an isolated manganese adatom on the (110) surface of copper subjected to 1.5% tensile biaxial strain was studied in transition-state theory on PBEsol with r2SCAN+rVV10's prefactor (remark: not checked against measurements; the prefactor is assumed, and may be tenfold off), where its rate per path of exchange with a surface atom (25 °C) equals 2.2e+08 s⁻¹, its rate per path of exchange with a surface atom (100 °C) equals 1.4e+09 s⁻¹, its rate per path of exchange with a surface atom (250 °C) equals 1.1e+10 s⁻¹ and its rate per path of exchange with a surface atom (400 °C) equals 3.4e+10 s⁻¹.
a single W adatom on one layer of pseudomorphic Ti on Ta(110) was studied in transition-state theory on r2SCAN+rVV10 with PBEsol's prefactor (remark: not checked against measurements; the program warned about an electronic state; the added element's arrangement is assumed; the prefactor is assumed, and may be tenfold off), where its rate per path of exchange with a surface atom (25 °C) equals 0.024 s⁻¹, its rate per path of exchange with a surface atom (100 °C) equals 17 s⁻¹, its rate per path of exchange with a surface atom (250 °C) equals 31000 s⁻¹ and its rate per path of exchange with a surface atom (400 °C) equals 2e+06 s⁻¹.